Simulation summary

- tetragonal Ga6La (#125): r2SCAN+rVV10 mean atomic volume 20.0 Å3/atom
- thiospinel Zr2CuS4 (100) surface: r2SCAN meta-GGA molecular NH3 adsorption energy (DFT, r2SCAN) -1.12 eV
- tetragonal Nd2LiSi2 (201) surface (#127): r2SCAN meta-GGA electron work function 3.43 eV
- tetragonal Ti4HfN4 (#87): r2SCAN meta-GGA elongation of the Wulff shape 1, Wulff shape flatness 1.02, area fraction of the dominant facet family in the Wulff shape 66 %, average surface energy γ_avg of the Wulff particle 1.605 J m⁻², 5 nm particle formation energy -1.601 eV per atom, Wulff shape sphericity Ψ 0.81